DFT results

Cs2VF4 in I4/mmm, tetragonal by r2SCAN+D3(BJ) => computed bandgap energy 2.39 eV
NaAlSnTeSe3 in P1, at 4 GPa by PET-OMat-S (machine-learned potential) => average volume per atom 27.2 Å³/atom
RbKZrF6 in P312, trigonal by GGA-PBEsol => bulk modulus B_0 17 GPa
Pb2SBr2 in R-3m, rhombohedral by r2SCAN+rVV10 => crystallographic density D_x 6.445 g/cm3, average nearest-neighbor distance ⟨d_NN⟩ 3.007 Å, a 4.282 Å, c lattice constant 29.51 Å, mean distance between the sulfur site and the 6 closest atoms 2.994 Å
RuNiCu2Al4 in Pmmm, orthorhombic by GGA-PBEsol (remark: without LO-TO splitting) => maximum zone-center phonon frequency (no LO-TO splitting) 408 1/cm
Cd3Zn3SeTe5 in P3m1, trigonal, at 2 GPa by HSE06 hybrid DFT => average volume per atom 29.8 Å³/atom
PtPdSi4 in P4/mmm, tetragonal, at 15 GPa by HISS (remark: without LO-TO splitting) => maximum zone-center phonon frequency (no LO-TO splitting) 486 1/cm
B19 TiPd, +1.12% shear strain between [001] and [100] by r2SCAN+SOC => density of states within about 0.2 eV of the Fermi energy 1.044 states/eV per atom, average electron speed at the Fermi level 3.216 10⁵ m/s, energy relative to the unstrained structure 0.193 meV/atom, shearing stress 0.391 GPa
Pb5Au2O8 in I4/mmm, tetragonal by r2SCAN meta-GGA => E_f -0.80 eV/atom
Zr2N in I41/amd, tetragonal by SevenNet-0 (machine-learned potential) => E_f -1.23 eV/atom
LiCd2InS4 in I-42m, tetragonal by HISS => bulk modulus B_0 51 GPa
SrMgYWO6 in Cm, monoclinic, on the lattice of CaMgYWO6 by GGA-PBEsol => minimum optical phonon frequency ω_min at the Γ point (imaginary modes negative) 108.5 1/cm
CoPtAl2 in P21, monoclinic by HSE06 hybrid DFT => computed bandgap energy 0.00 eV
CsRbNa2TiTe4 in P2 by r2SCAN meta-GGA (remark: doubtful) => CBM effective mass 4.73 mₑ
Na3BaCa2P2Sb in Amm2, orthorhombic by r2SCAN meta-GGA => CBM effective mass 0.49 mₑ
BeZn4S5 in I-4m2, tetragonal by GGA-PBEsol => minimum optical phonon frequency ω_min at the Γ point (imaginary modes negative) 71.18 1/cm, mean clamped-ion dielectric constant 5.952, direction-averaged n(0) 2.440, optical birefringence (extraordinary minus ordinary) 0.013